First-principles data

cubic CoAl (cobalt aluminide) in Pm-3m, no. 221, free-standing (111) nanofilm (thickness 0.41 nm), 5-atomic-layer slab, Al termination on both surfaces, 300 K, current ∥ [1-21] by RPBE on rescaled PBEsol geometries (remark: not checked against measurements) -> ratio to the bulk's conductivity (at the same constant relaxation time) 1.01